Simulation summary

beta-silicon nitride (P6_3/m), point defect Sb_N, N site type: 3 × Si at mean 1.74 Å, spin polarization 0 μB at q = 0 and 1 μB at q = -1
functional: hybrid DFT (HSE06)
remark: it has rearranged away from the named sites; one charge is never the lowest (negative U); such energies were too low in their lab check
vertical photoionization energy for electron emission from charge state -1: 2.53 eV
photon energy of vertical emission on hole capture at charge -1, if radiative: 3.23 eV

amorphous InGaZnO4 generated with a cooling rate of 3 K/ps, Zn atom (bonded to 4 O; 2.51 Å from the defect) at interstitial H (charge -1; as H on metal; nearest metals Zn at 1.8 Å, In at 1.9 Å, Zn at 2.5 Å, In at 3.4 Å and Zn at 3.5 Å)
functional: DFT (r2SCAN)
remark: such values missed their lab check; a learned potential made the glass; usually not the lowest form at this charge; includes a lasting rearrangement of the glass
QCC C_Q for Zn-67: -15.8 MHz
ηQ: 0.74

Ta(N(CH3)2) adsorbed on Al-terminated Al3Ta(110)
functional: rev-vdW-DF2
total net Bader charge summed over the adsorbate atoms: -0.55 e
Δφ on adsorption at 1.4 nm² per adsorbate: -0.28 eV
ω_max of the adsorbate (harmonic): 2999 1/cm

the gas-phase reaction Ti(iBu)Cl3 → TiCl3 + iBu
functional: PBE0-D3(BJ)
r(Ti-C), leaving ligand, reactant geometry: 2.009 Å
total bond order to the leaving ligand (Wiberg-Mayer analysis): 0.93
compliance-based force constant of the bond that breaks: 222 N/m
q_Bader(leaving ligand) in the reactant: -0.27 e
ΔE_elec for dissociation into unrelaxed fragments: 257 kJ/mol

H-transfer step from adsorbed NH3 to the Ir(211) surface, NH3* → NH2* + H*
functional: rev-vdW-DF2
N-H bond length in the transition state (breaking bond): 1.37 Å
magnitude of the TS imaginary frequency with the slab atoms held fixed: 1126 1/cm
net Bader charge of the adsorbate at the transition state: 0.02 e
ZPVE correction to the forward barrier height: -0.18 eV

Ta(NMe2)5 adsorbed on fluorinated monoclinic ZrO2(-111), with 18.0 F per nm², non-dissociative adsorption, θ = 0.75 nm⁻²
functional: r²SCAN+rVV10
remark: the surface is metastable, as it has a lower form; a bond of the surface opens
maximum change in C–H bond length upon adsorption: 0.017 Å

Au substituting for Ti in amorphous Ti42C17N41, unweighted average over sites
functional: DFT (r2SCAN)
remark: a learned potential made the glass
electrons lost by Au according to Bader charge analysis: 0.23 e
Bader volume of Au: 17.8 Å3
Au magmom: 0.0 Bohr magnetons
separation of the gold atom from its closest neighbor: 2.08 Å

gaseous SnCl⁻, triplet, anion of: tin monochloride
functional: B2GP-PLYP-D3(BJ)//ωB97X-D3(BJ)
remark: the singlet is spin-contaminated, so the true gap is probably about twice this
singlet–triplet electronic energy gap (ES − ET): 0.23 eV

substitutional Ga at a top-layer Al site of the Al-terminated γ-TiAl(110) surface, 4-atom cell indexing
functional: rev-vdW-DF2
remark: this method missed its lab check on pure metals
ΔE for host + GaH3(g) → host with Ga in place of one Al + 3/2 H2(g) + Al(s): -1.75 eV
energy change on moving the impurity to this site from an equivalent site 5.5 Å below the surface: -0.10 eV

oxygen vacancy in an O-rich Mo(110)/a-Al2O3/Mo(110) stack (6.2 additional O per nm²), within the amorphous Al2O3 layer, d = 3.9 Å from the electrode's outermost plane, interface 2, 3 Al neighbours, 8.9×10¹³ cm^-2
functional: DFT (r2SCAN)
remark: one site in one model; includes a wider rearrangement of the stack; not checked against measurements
E^f at EF of the metal electrode, vs. O2 molecules: 5.64 eV
scavenging energy for moving this site's O to an interstitial site inside the electrode (negative = favourable): 4.50 eV
E(O moved to nearer interface) − E(O at this site): 1.53 eV

the aqueous cleavage of the Si-N bond of Si(NHSiH3)2F-NHSiH3 (a cluster model of silicon nitride) by water (helped by ethylenediamine), 3 further explicit waters, etchant at 1 mol/L, associative path
functional: ωB97M-V/SMD//B3LYP-D4
remark: this method missed its lab check
ΔE_elec of the adduct intermediate Int3 vs. separated reactants: -64.2 kJ/mol
electronic energy of the fourth transition state relative to the separated reactants (Si-N breaks and H transfer): -45.2 kJ/mol
electronic energy of the post-reaction complex with respect to the separated reactants: -77.4 kJ/mol

α-cristobalite SiO2(101) with 4.9 single silanols per nm², Hf atom (in Cl3HfOZn; bonded to O and 3 Cl) of the adsorbed product of the step Zn-O-H* + HfCl4 → Zn-O-HfCl3* + HCl (earlier: ZnMe2 binds at O-H and loses Me as CH4, then H2O replaces the grafted group's Me with OH, releasing CH4), coverage 0.61 per nm²
functional: HSE06 ΔSCF on r²SCAN+rVV10 geometries
remark: not checked against measurements; the product may have lower forms; less sure for a transition metal in a compound
Hf 4f7/2 core-level shift with respect to Hf bound to 4 Cl atoms in gaseous HfCl4: -1.47 eV

AlH(CH3)2Br* → AlH(CH3)Br* + CH3* on Al/Sc-terminated Al3Sc(111)
functional: harmonic transition-state theory on rev-vdW-DF2
remark: this method missed its lab check on barriers; only an estimate, as no saddle converged; further bonds break past the saddle
log₁₀ of the forward rate constant kf (s⁻¹) at 200 °C: 1.9
log₁₀ of the forward rate constant kf (s⁻¹) at 300 °C: 3.7
log₁₀ of the forward rate constant kf (s⁻¹) at 400 °C: 4.9
log10(k_rev/s⁻¹) at 300 °C, per site at unit coverages: 3.8

Ti in hcp Ru at the symmetric tilt grain boundary with boundary plane (20-21) and rotation axis [1-210], solute at the Ru site with the most free volume, 1 atom per 0.72 nm²
functional: DFT (r2SCAN)
remark: this method missed its lab check
energy of the segregated solute minus that of the solute on a substitutional site in bulk Ru: -0.49 eV

(CH3)3CN adsorbed on Si-terminated tetragonal MoSi2(112)
functional: rev-vdW-DF2
remark: this method missed its lab check
E_form (ref. CH4(g), NH3(g), H2(g)): 1.70 eV

reaction NbCp(CO)4* → Nb(cyclo[CCHCHCHCH])(CO)4* + H* on Si-terminated NbSi2(10-12) precovered with 15.6 Nb per nm², supercell area of 2.05 nm²
functional: harmonic transition-state theory on RPBE//rev-vdW-DF2
remark: the surface itself rearranges; it may split as it lands; the barrier may be too high, as the path starts above the reactants' lowest state; may be too fast, as any rise to the separated fragments isn't counted
log₁₀ of the forward rate constant kf (s⁻¹) at 200 °C: -9.9
log₁₀ of the forward rate constant kf (s⁻¹) at 300 °C: -5.8
log₁₀ of the forward rate constant kf (s⁻¹) at 400 °C: -2.9